Computed values

cuprite (Cu2O), Cl_O–H_i, charge 0, atom: O with 4 Cu at 1.82 to 1.96 Å, 2.0 Å from the defect | PBEsol ΔSCF on r²SCAN geometries (remark: such values missed their lab check) | O 1s XPS chemical shift relative to the defect-free host: -0.45 eV
α-cristobalite SiO2(101) surface with 4.9 single silanol groups per nm², band of the Si-O stretch of OH bonded to Si (mixed with the bend of OH bonded to Si; motion of the slab's own bonds; the lower in wavenumber of 2 such; 2 modes per cell) at the reacting site before the step O-MoOCl3* + H2O → O-MoOCl2(OH)* + HCl (earlier: MoOCl4 binds at O-H and loses Cl as HCl), A_cell = 1.6 nm² | r²SCAN+rVV10 (remark: such values missed their lab check in r2SCAN+rVV10; less sure, as it couples to atoms that were held) | ω_harm (lowest mode of the band): 881 cm⁻¹ | harmonic wave number of the uppermost mode in the band: 900 cm⁻¹ | vibrational wavenumber (harmonic, probing field normal to the surface): 893 cm⁻¹ | harmonic wavenumber for an electric field parallel to the surface: 888 cm⁻¹
amorphous W64B20N16 with one W atom replaced by La, site-averaged | r2SCAN (remark: a learned potential made the glass) | Bader partial charge of lanthanum: 1.26 e | Bader atomic volume of La: 17.5 Å^3 | La magmom: 0 μ_B | first-neighbour distance of the La atom: 2.34 angstrom
anatase TiO2, point defect Ni_Ti, charge +2, spin 1, about C2 symmetry, nucleus: Ni with 6 O at 1.84 to 1.86 Å, part of the defect, 1.84 Å from the atom with the most spin | DD-PBE0 on HSE06 geometries (remark: a lower, rearranged state exists) | Voronoi spin population of the atom: 0.052 electrons
α-Al2O3, C_O–H_i, N↑ − N↓ equivalent to 1 μB at q = 0 and 0 μB at q = -1 | DD-r²SCAN | charge-state transition level (0/-1) referenced to the VBM: 4.80 eV | charge-state transition level (0/-1) under the CBM: 5.35 eV
bond scission of adsorbed CCCHCHO that gives CHCHCC* and O* on iridium (100) | harmonic transition-state theory on RPBE//rev-vdW-DF2 | log10(k1/s⁻¹), forward step, T = 200 °C: 2.9 | log10(k1/s⁻¹), forward step, T = 300 °C: 4.6 | log10(k1/s⁻¹), forward step, T = 400 °C: 5.9 | 300 °C reverse rate constant per site at unit coverages, log10(k/s⁻¹): 2.3
wurtzite InN [P63mc], Si on N's site | HSE06 + a hydrogenic model with r²SCAN's band mass (remark: an unsure finite-size correction; this method missed its lab check) | charge-state transition level (+3/+2) referenced to the VBM: 0.63 eV | charge-state transition level (+3/+2) under the CBM: 0.05 eV | charge-state transition level (+2/+1) referenced to the VBM: 0.66 eV | charge-state transition level (+2/+1) under the CBM: 0.02 eV | charge-state transition level (+1/0) referenced to the VBM: 0.68 eV | charge-state transition level (+1/0) under the CBM: 0.00 eV
N_O defect in a-In-Zn-O (In/Zn = 2/1), in place of an O atom that was bonded to two Zn (1.94, 2.03 Å) and two In (2.19, 2.20 Å) | r2SCAN (remark: a learned potential made the glass; not checked against measurements, and a related check on crystals missed; a single hole may be bound too weakly; one site in one model) | charge-state transition level (+1/0) under the CBM: 0.21 eV | charge-state transition level (+1/0) referenced to the VBM: 0.63 eV
SiO2/Si3N4, interstitial O (charge 0; 0.5 Å into the amorphous Si3N4 from the interface; nearest its centre are O at 0.0 Å, Si at 1.6 Å and Si at 1.6 Å) in a stack | PBEsol on HSE06 geometries (remark: atoms' shifts narrowly missed their lab check; one small model of the interface) | defect-induced initial-state N 1s core-level shift for one atom 3.0 Å from the defect center: 0.14 eV | defect-induced initial-state O 1s core-level shift for one atom 3.3 Å from the defect center: -0.04 eV | defect-induced initial-state Si 2p core-level shift for one atom 3.4 Å from the defect center: -0.32 eV | defect-induced initial-state N 1s core-level shift for one atom 3.5 Å from the defect center: 1.08 eV | defect-induced initial-state O 1s core-level shift for one atom 3.6 Å from the defect center: -0.07 eV | initial-state ΔBE(Si 2p) due to the defect (single atom, lower ΔBE of 2 site types 3.7 Å from defect center): -0.14 eV
ferroelectric LiNbO3 [R3c, no. 161], point defect Fe_Li | r²SCAN with HSE06 band edges (remark: the carriers may be the host's own; a charge may not be stable; a further charge may be stable; this method missed its lab check) | highest thermodynamically stable charge state: 7 e
polar orthorhombic (Pca21) ZrO2 with Y on 6.25% of the cation sites and Cl on 3.12% of the anion sites, stress-free, one quasi-random Zr30Y2O62Cl2 cell | r²SCAN+rVV10 (remark: not checked against measurements) | ε∞ (mean): 5.05
amorphous In2O3 (a-In2O3), H atom (neighbours In at 2.04 Å (which has 5 O), In at 2.08 Å (4 O), In at 2.44 Å (5 O); nearest O at 2.65 and 2.69 Å) at an O vacancy holding one H (charge +1; as H on metal; the missing O was bonded to 4 In; nearest metals In at 2.2 Å, In at 2.3 Å, In at 2.3 Å, In at 2.6 Å and In at 3.9 Å) | r2SCAN (remark: such values missed their lab check, which had only other elements; a learned potential made the glass) | ²H NMR quadrupolar coupling parameter C_Q: -0.025 MHz | asymmetry parameter η of the electric field gradient tensor: 0.48
V at the Mo(110)/bcc Ta(110) coincidence interface, most compressed Mo site substituted, 0.63 nm² of interface per solute atom, supercell of 9:8 surface unit cells, rotated 19.5°, strain on Ta 1.1% and 1.1% | r2SCAN (remark: not checked against measurements; an idealized interface, with no sites tried inside the Ta; an atom of the conductor has entered the other material) | solute segregation energy, referenced to a substitutional site in bulk Mo (negative values favour segregation): 0.06 eV
gaseous SbCl3(NHMe2), name: trichloro(dimethylamine)antimony | binary-encounter-Bethe (BEB) theory on G0W0 levels//ωB97X-D3(BJ) (remark: not checked against measurements) | kiz (Maxwellian, Te = 2 eV): 6.2e-16 m³/s | kiz (Maxwellian, Te = 3 eV): 5.2e-15 m³/s | kiz (Maxwellian, Te = 5 eV): 3.4e-14 m³/s | kiz (Maxwellian, Te = 10 eV): 1.7e-13 m³/s
BN [F-43m], B on N's site, net spin 1 μB at charge -1 and 0 μB at charge -2 | HSE06 + one-dimensional multiphonon theory (remark: the carrier changes its orbital on the way; from an extrapolated curve; other routes probably dominate; such values missed their lab check badly, and real capture can be far faster) | hole trapping cross-section at room temperature, direct multiphonon mechanism, trap charge -2 before capture: 1.8e-23 cm² | hole trapping cross-section at 150 K, direct multiphonon mechanism, trap charge -2 before capture: 3.2e-23 cm² | hole trapping cross-section at 450 K, direct multiphonon mechanism, trap charge -2 before capture: 1.8e-23 cm² | Cp (300 K, direct multiphonon capture, defect charge q = -2 before capture): 2.1e-16 cm³/s | local Arrhenius activation energy of the cross-section for capturing a hole at charge -2, near 300 K: -0.01 eV
amorphous Ga-Zn-O with Ga:Zn = 2:1, Ga atom (with a share of the trapped electrons; neighbours O at 1.86, 1.87 and 2.05 Å; nearest metal Zn at 2.40 Å; 2.12 Å from the defect) at an O vacancy with one H 2.5 Å away (charge -1; as H on metal; the missing O was bonded to 2 Ga and 2 Zn; the metals nearest to the vacant site are Zn at 1.6 Å, Ga at 2.1 Å, Ga at 2.2 Å, Zn at 2.4 Å and Ga at 3.6 Å) | r²SCAN ΔSCF (remark: not checked against measurements; a learned potential made the glass; metals trap two of the electrons; without the cell's charged background, about 0.2 eV higher per unit of positive charge) | EB(Ga 2p) − ⟨EB(Ga 2p, defect-free film)⟩: -0.95 eV